First-principles data

r²SCAN+rVV10 predicts that the ligand transfer F* + SOCl2 → Cl* + SOFCl, which hands Cl to a top La atom (originally bonded to 9 F) on LaF$_{3}$(0001) surface (1.33 nm² supercell) has a Bader charge of the reacting F atom at the transition state of -0.65 e, a Bader charge of the reacting S atom at the transition state of 1.96 e and a Bader charge of the reacting Cl atom at the transition state of -0.66 e.
r²SCAN+rVV10 on rescaled r²SCAN geometries gives Br trapped at a vacancy of Ti in titanium aluminide (TiAl) (P4/mmm, No. 123) (remark: not checked against measurements; run without spin, though r2SCAN would give the crystal moments) a log10 of the vacancies per host atom needed to trap half of the Br (100 °C) of -52.1, a log10 of the vacancies per host atom needed to trap half of the Br (400 °C) of -29.3 and a log10 of the vacancies per host atom needed to trap half of the Br (800 °C) of -18.7.